DFT results

Ni3Fe (space group R-3m), +2% biaxial strain in the (0001) plane by DFT-PBE -> N(E) within ~0.2 eV of EF 1.223 states/eV per atom, ⟨vF⟩ 2.658 10⁵ m/s, spin polarization ratio near the Fermi energy -70.27 %, maximum site-projected spin moment 2.538 μB; vs lab value: unstrained Ni3Fe (phase not stated): ordered moment 2.97 μB (for Fe, ordered alloy, order about 0.9 assumed, neutron diffraction)
LaScFe4 (space group F-43m), +1% uniaxial strain along [001] by DFT-PBEsol -> N(E) within ~0.2 eV of EF 1.101 states/eV per atom, spin polarization ratio near the Fermi energy -24.00 %, maximum site-projected spin moment 1.911 μB, strain energy Es 0.370 meV atom⁻¹, σ_uniaxial (tensile > 0) 0.819 GPa
AuIn8Sb (space group C222) by DFT-r2SCAN -> N(E) within ~0.2 eV of EF 0.420 states/eV per atom
TaAsCl, sheet, +3.2% uniaxial strain along a shortest lattice vector by DFT-PBEsol (remark: doubtful: the cells may differ in a second way, such as a distortion that only some of them made, so their differences needn't come from the stated change) -> N(E) within ~0.2 eV of EF 0.395 states/eV per atom, strain energy Es -9.403 meV atom⁻¹, uniaxial membrane stress (negative in compression) -1.306 N/m
PdNiSi2 (space group P2_1/m) by DFT-PBEsol -> N(E) within ~0.2 eV of EF 0.354 states/eV per atom
W4Mo (space group C2/m) by DFT-PBE -> N(E) within ~0.2 eV of EF 0.494 states/eV per atom
Ti2CO2 (space group I4/mmm), at 6 GPa by PBE+D3(BJ) (remark: doubtful) -> N(E) within ~0.2 eV of EF 0.109 states/eV per atom
Ti2W2RuCu3 (space group I4mm) by DFT-PBEsol -> N(E) within ~0.2 eV of EF 0.787 states/eV per atom
TiNb2MoN4 (space group P3m1), -1% biaxial strain in the (11-20) plane by DFT-PBEsol -> N(E) within ~0.2 eV of EF 0.388 states/eV per atom, strain energy Es 4.345 meV atom⁻¹, average of the two in-plane principal stresses (tension taken as positive) -6.942 GPa
ZrTi3Si2Ge2 (space group Pm) by DFT-r2SCAN -> N(E) within ~0.2 eV of EF 0.365 states/eV per atom
alpha-MoSi2 (space group I4/mmm) by DFT-PBEsol -> N(E) within ~0.2 eV of EF 0.086 states/eV per atom, G_VRH 189.7 GPa, VRH-averaged elastic modulus E 442.1 GPa, structural energy difference relative to the P6222 form -27.63 meV atom⁻¹, νH 0.165, longitudinal acoustic velocity (polycrystalline average) 8.638 km s⁻¹; vs lab value: shear modulus 164.8 GPa (tetragonal, sample density 5.991 g/cm3, about 96% dense), Young's modulus 400 GPa (298 K), Poisson's ratio 0.17 (ceramic)
TiAl3N4 (space group P-43m) by DFT (LDA) -> N(E) within ~0.2 eV of EF 0.474 states/eV per atom, G_VRH 96.15 GPa, VRH-averaged elastic modulus E 248.7 GPa, C11 281.3 GPa, C12 160.4 GPa, C44 131.3 GPa
VFe (space group Pm-3m) by AM05 -> N(E) within ~0.2 eV of EF 1.400 states/eV per atom, ⟨vF⟩ 2.672 10⁵ m/s, spin polarization ratio near the Fermi energy 59.35 %, maximum site-projected spin moment 0.870 μB; vs lab value: ordered moment 1.14 μB (CsCl type, ordered, for Fe, approximate, derived from sublattice moments of 80% ordered sample)
PdAg3Cu2Sn2 (space group Pm), +1% biaxial strain in the (100) plane, other dimensions held by DFT-PBEsol -> N(E) within ~0.2 eV of EF 0.319 states/eV per atom, strain energy Es 2.385 meV atom⁻¹, average of the two in-plane principal stresses (tension taken as positive) 2.474 GPa
Sn2FeNbO6 (space group P4/mmm) by WC -> N(E) within ~0.2 eV of EF 0.303 states/eV per atom, spin polarization ratio near the Fermi energy -41.66 %, maximum site-projected spin moment 3.179 μB
Co2CuAl3 (space group C2/m), -3.6% biaxial strain in the (001) plane by DFT-r2SCAN -> N(E) within ~0.2 eV of EF 0.568 states/eV per atom, spin polarization ratio near the Fermi energy -36.80 %, maximum site-projected spin moment 1.103 μB
IrCuAl5 (space group Cm) by DFT-r2SCAN -> N(E) within ~0.2 eV of EF 0.289 states/eV per atom
HfZrSe4, sheet, on the lattice of HfZrS4 by DFT-PBEsol -> N(E) within ~0.2 eV of EF 0.159 states/eV per atom
Ga2TeS (space group P4/mmm), at 2 GPa by DFT-PBEsol -> N(E) within ~0.2 eV of EF 0.307 states/eV per atom, ⟨vF⟩ 9.657 10⁵ m/s
IrPdSi2 (space group Pmn2_1), -3% biaxial strain in the (001) plane by DFT-PBE -> N(E) within ~0.2 eV of EF 0.196 states/eV per atom, strain energy Es 28.55 meV atom⁻¹, average of the two in-plane principal stresses (tension taken as positive) -10.70 GPa
BaPdZnAs2 (space group C2/m), +2.4% biaxial strain in the (001) plane by PW91 -> N(E) within ~0.2 eV of EF 0.485 states/eV per atom
CaCu2Si2 (space group I4/mmm), at 4 GPa by DFT-PBEsol -> N(E) within ~0.2 eV of EF 0.297 states/eV per atom
InBNAs (space group R3m), at 2 GPa by DFT-r2SCAN -> N(E) within ~0.2 eV of EF 0.146 states/eV per atom
CoPd (space group P3m1), no spin by WC -> N(E) within ~0.2 eV of EF 2.792 states/eV per atom